Bis(tert-butylimido)bis(dimethylamido)molybdenum adsorbed on a full inhibitor layer of butylphosphonic acid (bound by BuPO3H2 + OH* → PC4H10O3* + H2O; 3.4 per nm²), less one molecule per cell, on non-crystalline SiO2 with 4.1 surface OH groups per square nanometer (surface cell area 1.45 nm²) was studied in r²SCAN+rVV10 (remark: one patch of a glass that a learned potential made; the slab has a lower form), where its shortest H–O distance between the molecule and an inhibitor (H in the molecule, O in the inhibitor) equals 2.33 angstrom, its z(Mo, precursor) − z(top heavy atom, undisturbed layer) equals -0.5 angstrom and its Bader charge of the adsorbate equals 0.03 e.